We ran SG4 on LaGa₂ intermetallic in P6/mmm, hexagonal (+2% axial strain along [1-100] at fixed cross-section) and found that its density of states within about 0.2 eV of the Fermi energy is 0.546 states/eV per atom, its mean Fermi velocity ⟨v_F⟩ is 4.640 10⁵ m/s, its strain energy per atom is 4.319 meV atom⁻¹ and its σ (uniaxial, tension positive) is 3.243 GPa.
We ran DFT (r2SCAN) on MoCr₂Ge (molybdenum chromium germanide) in Ama2, orthorhombic (ε_biax = -3% in the (010) plane, all other strains zero) and found that its density of states within about 0.2 eV of the Fermi energy is 0.606 states/eV per atom and its mean in-plane stress σ_∥ (positive = tensile) is -20.79 GPa.
When In2Al2NAs3 in Pmm2 is calculated with DFT (PBEsol), the mean atomic volume is 21.5 Å3/atom.
We ran r2SCAN-L on AgHoO₂ (silver holmium oxide) in R-3m, rhombohedral (remark: not the ground state) and found that its mean atomic volume is 14.3 Å3/atom.
When RhNi₃Pd₂ intermetallic in P4/mmm, tetragonal is calculated with DFT (PBEsol), the mean atomic volume is 12.5 Å3/atom.
We ran HSE06+D3 on As2SSe2 in R-3m (-1.2% uniaxial strain along [11-20]) and found that its cell parameter along the c axis is 27.96 Å, its ρ is 5.188 g/cm3, its ⟨d_NN⟩ is 2.593 Å, its shortest bond length from Se to its first coordination sphere is 2.573 Å, its longest Se–neighbour distance in the first coordination sphere is 2.586 Å and its mean ε_trans is 0.325 %.
When FeGa intermetallic in Pm-3m, cubic is calculated with WC, the density of states within about 0.4 eV of the Fermi energy is 1.089 states/eV per atom, the spin polarization near the Fermi level is -63.25 % and the maximum local spin moment is 0.771 μB.
When KMnAs in P4/nmm (at 4.5 GPa) is calculated with PBEsol+SOC, the density of states within about 0.2 eV of the Fermi energy is 0.540 states/eV per atom, the maximum local spin moment is 1.607 μB and the largest absolute orbital contribution to an atom's magnetic moment is 0.028 μB.